DFT results

cubic CoNiAl$_2$ [No. 225], in the unit cell of NiAgAl$_2$
functional: GGA-PBEsol
D(E) averaged from about 0.2 eV below to about 0.2 eV above E$_F$: 0.648 states/eV per atom
mean magnitude of the group velocity on the Fermi surface: 3.931 10⁵ m/s
spin polarization near E$_F$: -24.60 %
maximum spin magnetic moment on a single atom: 0.697 μ_B

orthorhombic TaS$_3$ (tantalum trisulfide) [No. 63]
functional: HSE06+D3(BJ)
D(E) averaged from about 0.2 eV below to about 0.2 eV above E$_F$: 0.199 states/eV per atom